First-principles data

- HfZrO4 in P-4m2, +1% biaxial strain in the (001) plane: DFT-PBEsol static dielectric constant ε_0 90.9 [lab value: Hf0.5Zr0.5O2 (alloy, mixed orthorhombic/tetragonal): static permittivity 36 (298 K, 10 nm ALD film, oxygen-rich (10 s ozone dose), 1 kHz, zero bias, small-signal capacitance)]